With PBEsol ΔSCF on r2SCAN+rVV10 geometries, we obtain for an N atom (in C8H17Cu2N2; bonded to 2 C and Cu; one of 2 alike) of the adsorbed product of the step O-H* + [Cu(iPr-amd)]2 → O-Cu2(iPr-amd)* + HiPr-amd (iPr-amd = N,N'-diisopropylacetamidinato) on hydroxylated α-Al2O3(0001), with 15.3 bridging OH per nm² (coverage 0.73 per nm²) (remark: its lab check passed, but had no case like this; the product may have lower forms) a N 1s binding energy (referenced to the vacuum level of the adsorbate-free surface, calibrated to one measured line) of 402.59 eV. With r2SCAN ΔSCF on r2SCAN+rVV10 geometries, we obtain for a Hf atom (in Cl2Hf; bonded to 2 Cl, and to 4 O of the surface) of the adsorbed product of the step O-H* + O-HfCl3* → (O)2HfCl2* + HCl (earlier: HfCl4 binds at O-H and loses Cl as HCl) on amorphous HfO₂ surface at a coverage of 6.7 OH per nm² (θ = 0.84 nm⁻²) (remark: not checked against measurements; one small patch, and a learned potential made the glass; the product may have lower forms; less sure for a transition metal in a compound) a Hf 4f7/2 binding energy shift relative to Hf bonded to 4 Cl in gas-phase HfCl₄ of -3.25 eV, an initial-state Hf 4f7/2 chemical shift referenced to Hf bonded to 4 Cl atoms in the free HfCl₄ molecule of -2.22 eV and a final-state effect on the Hf 4f7/2 core-electron binding energy shift from Hf bonded to 4 Cl in gaseous HfCl₄ of -1.03 eV. With HSE06//r2SCAN+rVV10, we obtain for the reaction HF(g) → HF(surface, split or whole) on initially bare WO₃(001) (monoclinic phase) + 5.5 HF/nm² adsorbed (1.08 nm² surface cell) (remark: not checked against measurements) an integral reaction energy at this coverage, averaged from zero coverage of -0.67 eV and a mean reaction energy between 3.7 nm⁻² and this coverage of -0.78 eV. Calculations on an O atom (bonded to 3 Ga; 3.25 Å from the defect) at interstitial H (charge +1; as a hydroxyl; nearest metals Ga at 2.4 Å, Ga at 2.5 Å, Ga at 2.8 Å, Ga at 3.0 Å and Ga at 3.1 Å) in a-Ga₂O₃ with HSE06 on r2SCAN geometries (remark: such values missed their lab check; a learned potential made the glass; includes a lasting rearrangement of the glass) yield a ¹⁷O NMR quadrupolar coupling parameter C_Q of 5.81 MHz. Calculations on Hf on In's site next to a vacancy of Ga in InGaZnO4 (space group P2/m) (with its cations ordered, on the In site with 6 O neighbours at a mean 2.19 Å, net spin 0 μB at charge +2 and 1 μB at charge +1, in a metastable form at charge +2 and +1) with HSE06 (remark: the same atoms are lower as another defect; the spin is unsure; may be a broken-symmetry spin state; the carrier's state changes on the way, so the curve is extrapolated; the carrier changes its orbital on the way; from an extrapolated curve; such barriers missed their lab check, and real ones can be far lower) yield an Eb,n (classical, CC diagram, q = +2 before capture) of 0.23 eV. Calculations on an O atom (bonded to 3 In; 3.27 Å from the defect) at interstitial H (charge -1; as a hydroxyl; nearest metals Zn at 2.4 Å, In at 2.5 Å, Zn at 2.6 Å, In at 2.8 Å and In at 3.1 Å) in amorphous oxide of In and Zn in the atomic ratio 2:1 with r²SCAN (remark: such values missed their lab check; a learned potential made the glass; metals trap two of the electrons, and in HSE06 such forms are almost never as stable as charge +1; includes a lasting rearrangement of the glass) yield a ¹⁷O NMR quadrupolar coupling parameter C_Q of 4.30 MHz and an electric field gradient asymmetry parameter of 0.20. With HISS, we obtain for Ca on Ga's site next to P on N's site in wurtzite GaN (space group P63mc) (net spin 0 μB at charge +1 and 1 μB at charge 0, in a metastable form at charge +1) (remark: it has rearranged away from the named sites) a ΔQ in the one-dimensional configuration coordinate diagram (+1/0) of 12.80 amu^½ Å and a maximum ionic displacement between the +1 and 0 charge states of 1.03 Å. Calculations on a Ga-on-Si substitution adjacent to an As-on-Si substitution in 4H-SiC (minimum-energy configuration at every charge state) with HSE06 (remark: not checked against measurements) yield a relaxation volume in charge state 0 of 6.2 Å^3, a slope of the defect formation energy versus biaxial strain in the (001) plane (tensile positive) for charge state 0 of -160 meV/%, a dE_f/dε for uniaxial stress ∥ [100] (ε > 0 in tension, q = 0, min. over orientations) of -65 meV/% and a rate of change of the formation energy with uniaxial-stress tensile strain along [100], q = 0, highest value over orientations of -63 meV/%. With r²SCAN, we obtain for an O atom (bonded to 1 In, 1 Ga and 1 Zn; 2.67 Å from the defect) at interstitial H (charge +1; as a hydroxyl; nearest metals In at 2.5 Å, Zn at 2.5 Å, In at 2.6 Å, In at 2.8 Å and In at 3.0 Å) in amorphous 4:1:1 indium-gallium-zinc oxide (remark: such values missed their lab check; a learned potential made the glass) a ¹⁷O NMR quadrupolar coupling parameter C_Q of 4.62 MHz and an electric field gradient asymmetry parameter of 0.66. With r2SCAN ΔSCF, we obtain for a Ga atom (with a share of the trapped electrons; neighbours O at 1.87, 1.90 and 1.93 Å; nearest metal Ga at 2.46 Å; 3.48 Å from the defect) at an O vacancy holding one H (charge -1; as H on metal; the missing O was bonded to 2 Ga and 1 Zn; nearest metals Ga at 1.6 Å, Zn at 1.8 Å, Ga at 3.1 Å, Zn at 3.4 Å and Ga at 3.5 Å) in amorphous oxide of Ga and Zn in the atomic ratio 2:1 (remark: not checked against measurements; a learned potential made the glass; metals trap two of the electrons; without the cell's charged background, about 0.2 eV higher per unit of positive charge) a ΔEB(Ga 2p) with respect to the pristine-film Ga average of -0.70 eV. Calculations on antipolar orthorhombic Pbca Hf₀.₅Zr₀.₅O₂ with an erbium cation fraction of 6.25% and a compensating oxygen-vacancy concentration of 1.56% of O sites (εxx = εyy = 0% referred to the polar phase's (001) plane, this phase's own lowest-energy orientation, one SQS realization, Hf₁₅Zr₁₅Er₂O₆₃) with LDA (remark: not checked against measurements) yield a shortest cell edge in the pseudocubic setting of 5.011 Å, an intermediate pseudocubic lattice parameter of 5.031 Å and a longest pseudocubic lattice constant of 5.206 Å. Calculations on an F atom (bonded to Mo; one of 2 alike) of intact adsorbed MoF6 on clean MgO(100) surface (θ = 0.71 nm⁻²) with r2SCAN on r2SCAN+rVV10 geometries (remark: a bond of the surface opens) yield a ground-state QTAIM charge of F of -0.53 e. Calculations on one P atom on suspended single-layer 1H-MoS₂ with one upper-face S replaced by O with rev-vdW-DF2 on r2SCAN+rVV10 geometries (remark: r2SCAN+rVV10 missed the one such barrier measured; bonds of the sheet break open; partly strain, at r2SCAN+rVV10's lattice constant) yield an E(TS) − E(sheet) − E(free atom) for passage through the sheet of 2.33 eV and a saddle-point energy for passage through the sheet, relative to the pristine-sheet adatom of 3.27 eV. With PBEsol on r2SCAN geometries, we obtain for an extra Pt atom in organosilicate glass (SiCOH) with CH₂ as a quarter of its bridges (q = 0, ensemble mean over amorphous models, lowest-energy site in each) (remark: not checked against measurements; the glass is a bond-switching model) a solution energy with bulk platinum as the reference state of 2.46 eV and an E_sol vs. isolated Pt atom of -3.96 eV. Calculations on an O atom (of a hydroxyl; neighbours Zn at 2.02 Å (which has 4 O), In at 2.12 Å (5 O), In at 2.37 Å (6 O); H at 0.972 Å; 0.97 Å from the defect) at two interstitial H from a split H2 (charge 0; as one H on metal and a hydroxyl; the metals nearest to either H are Zn at 1.7 Å, Zn at 1.8 Å, In at 2.7 Å, Zn at 2.7 Å and Zn at 2.7 Å) in amorphous In-Ga-Zn oxide (In:Ga:Zn = 5:1:6) with r2SCAN ΔSCF (remark: a learned potential made the glass) yield a ΔEB(O 1s) with respect to the pristine-film O average of 1.97 eV. With LC-ωPBE-D3(BJ)/SMD//B3LYP-D4, we obtain for the NH₃-facilitated splitting of the Si–N linkage of Si(NHSiH₃)₂(NH₂)-NHSiH₃ (a molecular model of silicon nitride) by water in aqueous media (3 additional explicit water molecules, 1 M etchant, associative mechanism) (remark: this method missed its lab check) a G(reactant complex) − G(separated reactants) at 25 °C of 22.3 kJ/mol, a Gibbs free energy of the first transition state (Si-O bond formation and H transfer) relative to the separated reactants at 25 °C of 60.3 kJ/mol, a ΔG(INT1, adduct) at 25 °C relative to separated reactants of 63.6 kJ/mol, a relative Gibbs energy of TS2 (hydrogen transfer, 25 °C, separated reactants as zero) of 62.0 kJ/mol, a G(INT2, adduct) − G(separated reactants) at 25 °C of 8.0 kJ/mol and a G_rel of the 3rd TS (H transfer, T = 25 °C, zero at separated reactants) of 57.5 kJ/mol. With r²SCAN, we obtain for a Zn atom (bonded to 4 O; 3.75 Å from the defect) at interstitial H (charge -1; as H on metal; nearest metals Zn at 1.6 Å, In at 2.0 Å, Zn at 2.7 Å, Zn at 2.8 Å and Zn at 3.1 Å) in amorphous In-Ga-Zn oxide (In:Ga:Zn = 4:2:3) (remark: not checked against measurements; a learned potential made the glass; usually not the lowest form at this charge; includes a lasting rearrangement of the glass; without the cell's charged background, about 0.2 eV higher per unit of positive charge; with the core hole its sign may differ) an initial-state zinc 1s core-electron binding energy minus its mean value in the film without defects of -0.17 eV and an initial-state Zn 1s core-level binding energy shift relative to the same atom in the defect-free structure of -0.06 eV. With optB88-vdW//rev-vdW-DF2, we obtain for Ni(CO)4 adsorbed on Al/Ni-terminated NiAl(110) (remark: the same calculation in rev-vdW-DF2 missed its lab check on binding energies) a harmonic ΔG_ads at 200 °C, 10 Pa of -0.35 eV, a harmonic ΔG_ads at 300 °C, 10 Pa of -0.08 eV and a harmonic ΔG_ads at 400 °C, 10 Pa of 0.18 eV. With r2SCAN on HSE06 geometries, we obtain for a Ti-on-Si substitution adjacent to a P-on-Si substitution in β-Si₃N₄ (charge 0, spin 1/2, about C1 symmetry, nucleus: Si with 4 N at 1.68 to 1.74 Å, 3.13 Å from the atom with the most spin) an integrated spin magnetization in the atom's Voronoi volume of 0.003 electrons. With r²SCAN, we obtain for Mo migration by the vacancy mechanism in AuAl2 (space group Fm-3m) (on Al's site, paired with a vacancy of Al) (remark: not checked against measurements; may not be converged with the cell's size) a solute–vacancy binding enthalpy at 0 K (positive when the pair is bound) of 1.16 eV. With r2SCAN+rVV10//rev-vdW-DF2, we obtain for the reaction Cu(P(CH3)3)(acac)* → Cu(P(CH3)3)* + acac* on Al-terminated θ-CuAl2(001) precovered with 10.9 Al per nm² (1.83 nm² cell, acac: acetylacetonate) (remark: the same calculation in rev-vdW-DF2 missed its lab check on clean surfaces' barriers; the saddle has no imaginary mode on a rigid slab; an earlier saddle may be higher) a transition-state energy relative to the gas-phase reactant of -3.38 eV. With r2SCAN ΔSCF, we obtain for a Zn atom (with a share of the trapped electrons; neighbours O at 1.93, 2.10 and 2.25 Å; nearest metal Ga at 2.35 Å; 5.42 Å from the defect) at interstitial H (charge -1; as a hydroxyl; nearest metals Zn at 2.5 Å, Ga at 2.6 Å, Ga at 2.6 Å, Zn at 2.7 Å and Zn at 2.9 Å) in amorphous Ga-Zn oxide (Ga:Zn = 1:1) (remark: not checked against measurements; a learned potential made the glass; metals trap two of the electrons; without the cell's charged background, about 0.2 eV higher per unit of positive charge) a ΔEB(Zn 2p) with respect to the pristine-film Zn average of 0.03 eV. With r²SCAN, we obtain for an In atom (neighbours O at 2.12, 2.15, 2.16, 2.20, 2.22 and 2.26 Å; nearest metal Ga at 3.09 Å; 4.85 Å from the defect) at an O vacancy holding one H (charge 0; as H on metal; the missing O was bonded to 1 In and 2 Ga; nearest metals Ga at 1.9 Å, In at 2.2 Å, Ga at 2.3 Å, Ga at 3.1 Å and Ga at 3.5 Å) in amorphous oxide of In and Ga in the atomic ratio 1:5 (remark: a learned potential made the glass; this form is never the stable one in HSE06) a s-like net spin within the atom's PAW radius of 0.003 electrons, a p-orbital spin population in the atom's PAW sphere of 0.002 electrons and a d-projected spin population within the atomic PAW sphere of 0.001 electrons. Calculations on the reaction Zn(C2H5)2(g) → ZnC2H5* + C2H5* (dissociative adsorption) at two atoms of one trimer (bare As and bare As) on bare (111)B face of GaAs reconstructed with 2×2 periodicity (1.66 nm² surface cell) with transition-state theory on rev-vdW-DF2//r2SCAN+rVV10 (remark: r2SCAN+rVV10 missed its lab check on barriers) yield a common logarithm of the barrier-crossing frequency per free site, in s⁻¹, from the gas at 1 Torr and 400 °C of -2.7, a common logarithm of the barrier-crossing frequency per free site, in s⁻¹, from the gas at 1 Torr and 550 °C of -2.1, a common logarithm of the barrier-crossing frequency per free site, in s⁻¹, from the gas at 1 Torr and 700 °C of -1.7, a log10 of the surface reaction rate constant in s⁻¹, starting from the adsorbed state, at 400 °C of 7.1, a log10 of the surface reaction rate constant in s⁻¹, starting from the adsorbed state, at 550 °C of 8.0 and a log10 of the surface reaction rate constant in s⁻¹, starting from the adsorbed state, at 700 °C of 8.7. With PBEsol + Landauer transport, we obtain for Ta at the Σ19 (331)[1-10] symmetric tilt grain boundary in fcc Cu (substituting for Cu, 3.59 solute atoms per nm²) (remark: the same calculation in r2SCAN missed its lab check on pure metals' clean boundaries; may not be converged) an increase in resistance-area product over the clean boundary of 0.342 fΩ m², an ASR (area-specific resistance) of 0.594 fΩ m², an average electron reflection coefficient of 40.7 % and a ballistic Landauer conductance per unit area of 0.6864 ×10¹⁵ S/m². With PBEsol on r2SCAN geometries, we obtain for vacancy-mediated Hf diffusion in TaC (space group Fm-3m) (Ta-site substitutional–vacancy pair, vacancy also on the Ta site) (remark: not checked against measurements; activation energies built on it missed their lab check) a migration energy for three-dimensional diffusion of 5.72 eV and an E_saddle,max (solute hops) − E_min (solute–vacancy pair) of 5.68 eV. Calculations on gaseous PH2(NEtMe) (name: (ethylmethylamino)phosphine) with G0W0@ωB97X-D3(BJ)//ωB97X-D3(BJ) yield a BE of occupied level 1 (levels counted from the highest, degeneracies grouped) of 8.8 eV, a BE of occupied level 2 (levels counted from the highest, degeneracies grouped) of 9.7 eV, a BE of occupied level 3 (levels counted from the highest, degeneracies grouped) of 12.5 eV, a BE of occupied level 4 (levels counted from the highest, degeneracies grouped) of 12.8 eV, a BE of occupied level 5 (levels counted from the highest, degeneracies grouped) of 13.2 eV and a BE of occupied level 6 (levels counted from the highest, degeneracies grouped) of 13.5 eV. With harmonic transition-state theory on RPBE//rev-vdW-DF2, we obtain for the reaction MoH2Cp2* + H* → MoH2(Cp)* + CpH* on Si-terminated tetragonal MoSi2(112) precovered with 7.3 H per nm² (surface cell area 1.65 nm²) (remark: the surface itself rearranges; the path may rise further; only an estimate, as no saddle converged; may be too fast, as any rise to the separated fragments isn't counted) a base-10 logarithm of the per-site forward rate constant in s⁻¹ at 200 °C and unit coverages of -6.7, a base-10 logarithm of the per-site forward rate constant in s⁻¹ at 300 °C and unit coverages of -3.4 and a base-10 logarithm of the per-site forward rate constant in s⁻¹ at 400 °C and unit coverages of -1.0. Calculations on a N-on-O substitution adjacent to a N-on-O substitution in zircon-type ZrSiO₄ (charge -1, spin 1/2, about C1 symmetry, nucleus: Zr with 7 O at 2.13 to 2.30 Å and 1 N at 2.16 Å, 2.16 Å from the atom with the most spin) with DD-PBE0 on HSE06 geometries (remark: this charge is never the stable one; the isotropic part is numerically unsure by about 3 MHz; the isotropic part lacks core polarization) yield a ⁹¹Zr Fermi contact term A_iso of 14.4 MHz. With ωB97M-V//ωB97X-D3(BJ), we obtain for the homogeneous gas-phase protolytic reaction between PtF₆ and CH₃OH producing Pt(CH₃O)F₅ and HF a transmission coefficient κ (Eckart tunneling, highest TS, 100 °C) of 1, a transmission coefficient κ (Eckart tunneling, highest TS, 200 °C) of 1, a transmission coefficient κ (Eckart tunneling, highest TS, 300 °C) of 1 and a transmission coefficient κ (Eckart tunneling, highest TS, 400 °C) of 1. Calculations on AlH(CH₃)₂(a) → Al(CH₃)₂(a) + H(a) on Al-terminated RuAl(100) predosed to a coverage of 22.3 Ru atoms/nm² (surface cell area 1.07 nm²) with rev-vdW-DF2 (remark: the layer has a lower arrangement that the search missed; the program warned about an electronic state; the layer is metastable) yield an aluminum-hydrogen distance in the activated complex (bond being broken) of 2.77 Å, an imaginary frequency of the transition state (magnitude, rigid slab) of 301 cm⁻¹, a net adsorbate charge at the transition state from Bader analysis of 0.66 e and a ZPE correction to Ea,fwd of -0.03 eV. With G0W0@ωB97X-D3(BJ)//ωB97X-D3(BJ), we obtain for gaseous Te(NH2)2 (name: diamidotellurium) (remark: not checked against measurements) a BE of occupied level 2 (levels counted from the highest, degeneracies grouped) of 9.7 eV, a BE of occupied level 3 (levels counted from the highest, degeneracies grouped) of 11.0 eV, a BE of occupied level 4 (levels counted from the highest, degeneracies grouped) of 11.7 eV, a BE of occupied level 5 (levels counted from the highest, degeneracies grouped) of 14.5 eV, a BE of occupied level 6 (levels counted from the highest, degeneracies grouped) of 16.7 eV and a BE of occupied level 7 (levels counted from the highest, degeneracies grouped) of 19.5 eV.